Simulation summary

crystal  system  theory  ¹³C Fermi contact term a [MHz]  b(¹³C) (where A∥ = a + 2b) [MHz]  integrated spin magnetization in the atom's Voronoi volume [electrons]  PAW-sphere p spin population of the atom [electrons]
4H-silicon carbide  vacancy–aluminum complex (Vac_C–Al_Si), 4H polytype, charge -2, spin 1/2, on the hexagonal site of Si and the quasi-cubic site of C, about Cs symmetry, nucleus: C with 4 Si at 1.85 to 1.91 Å, 3.73 Å from the atom with the most spin, mean of 2 alike  DFT-HSE06  2.75  1.02  0.009  0.004